Q: What does r²SCAN+rVV10 give for a freestanding (111)-oriented monoclinic ZrO2 (P21/c) thin film with a thickness of 5 cation layers (each face losing 4 O per 49 Å² and gaining 2 F for every O lost) (remark: not checked against measurements)?
A: The effective coordination number (ECN) in cation layer 1 from the surface, top and bottom averaged is 6.2, the effective coordination number (ECN) in cation layer 2 from the surface, top and bottom averaged is 6.7 and the effective coordination number (ECN) in cation layer 3 from the surface, top and bottom averaged is 6.7.

Q: What does r²SCAN+rVV10 give for a free-standing (110) film of 6 cation layers cut from anatase (I41/amd) TiO2 (bare) (remark: not checked against measurements)?
A: The effective coordination number (ECN) in cation layer 1 from the surface, top and bottom averaged is 4.0, the effective coordination number (ECN) in cation layer 2 from the surface, top and bottom averaged is 5.3 and the effective coordination number (ECN) in cation layer 3 from the surface, top and bottom averaged is 5.8.

Task: estimate the r²SCAN+rVV10 result for a free-standing (100) film of 12 cation layers cut from polar orthorhombic (Pca21) HfO2 (polar axis c, bare) (remark: not checked against measurements).
Answer: effective coordination number (ECN) in cation layer 1 from the surface, top and bottom averaged 4.9, effective coordination number (ECN) in cation layer 2 from the surface, top and bottom averaged 6.3, effective coordination number (ECN) in cation layer 3 from the surface, top and bottom averaged 6.7, effective coordination number (ECN) in cation layer 4 from the surface, top and bottom averaged 6.8, effective coordination number (ECN) in cation layer 5 from the surface, top and bottom averaged 6.8 and effective coordination number (ECN) in cation layer 6 from the surface, top and bottom averaged 6.8

Task: estimate the r²SCAN+rVV10 result for a free-standing (001) film of 5 cation layers cut from α-PbO2-type (Pbcn) GeO2 (indexed on a 4.3 × 5.3 × 4.8 Å cell, bare) (remark: not checked against measurements).
Answer: effective coordination number (ECN) in cation layer 1 from the surface, top and bottom averaged 4.8, effective coordination number (ECN) in cation layer 2 from the surface, top and bottom averaged 5.9 and effective coordination number (ECN) in cation layer 3 from the surface, top and bottom averaged 5.9

Task: estimate the r²SCAN+rVV10 result for a freestanding (010)-oriented monoclinic Hf0.5Zr0.5O2 (P21/c) thin film with a thickness of 6 cation layers (alternating planes of hafnium and zirconium, 2 by 1 cell, pristine surfaces) (remark: not checked against measurements).
Answer: effective coordination number (ECN) in cation layer 1 from the surface, top and bottom averaged 5.25, effective coordination number (ECN) in cation layer 2 from the surface, top and bottom averaged 6.5 and effective coordination number (ECN) in cation layer 3 from the surface, top and bottom averaged 6.55

Task: estimate the r²SCAN+rVV10 result for a free-standing (101) film of 6 cation layers cut from rutile (P42/mnm) SnO2 (bare) (remark: not checked against measurements).
Answer: effective coordination number (ECN) in cation layer 1 from the surface, top and bottom averaged 4.8, effective coordination number (ECN) in cation layer 2 from the surface, top and bottom averaged 6.0 and effective coordination number (ECN) in cation layer 3 from the surface, top and bottom averaged 6.0

Q: What does r²SCAN+rVV10 give for a substrate-free film of 8 cation planes cut parallel to (100) from a halite-type MgO crystal (Fm-3m) ((2×2) surface cell of 35 Å², 4 H2O adsorbed per side) (remark: not checked against measurements)?
A: The effective coordination number (ECN) in cation layer 1 from the surface, top and bottom averaged is 5.8, the effective coordination number (ECN) in cation layer 2 from the surface, top and bottom averaged is 5.9, the effective coordination number (ECN) in cation layer 3 from the surface, top and bottom averaged is 6.0 and the effective coordination number (ECN) in cation layer 4 from the surface, top and bottom averaged is 6.0.

Task: estimate the r²SCAN+rVV10 result for an isolated Al2O3(001) slab of 6 cation layers built from the θ phase (C2/m) (Miller indices referred to a 11.8 × 2.9 × 5.6 Å cell, 2×1 surface cell, 2 NH3 adsorbed per 34 Å² cell on each surface) (remark: not checked against measurements).
Answer: effective coordination number (ECN) in cation layer 1 from the surface, top and bottom averaged 4.9, effective coordination number (ECN) in cation layer 2 from the surface, top and bottom averaged 4.9 and effective coordination number (ECN) in cation layer 3 from the surface, top and bottom averaged 4.9